First-principles data

Na1 O3 Pa1(001) (No. 62)
functional: r2SCAN+rVV10
surface energy per unit area: 1.24 J/m^2

La3ZnO (Imma), (031) surface
functional: r2SCAN+rVV10
remark: perhaps lowered by a distortion
surface energy per unit area: 1.08 J/m^2